DFT results

CCSD(T)-corrected RPA+rSE//r²SCAN+rVV10 predicts that HNMe2 adsorbed on α-cristobalite SiO2(101) with 2.4 OSiMe3 and 2.4 OH per nm² (molecular adsorbate, areal density 0.61 nm⁻²) (remark: not checked against measurements; distant slab atoms move, so it may depend on the cell's size; one of several forms of this termination) has a ΔE_ads (negative means binding) of -0.62 eV.